Calculated properties

orthorhombic Sr₃NbN₃ (strontium niobium nitride) (space group #63) / BLYP (remark: doubtful: it includes the strain energy of another functional's geometry) / formation energy: -1.3 eV/atom